First-principles data

Compound  Space group  System  Theory  Substitution energy [eV]
D022 VAl3  I4/mmm  Be substituting for Al (site 2 of 2), 1 in 27  SevenNet-0 (machine-learned potential)  0.6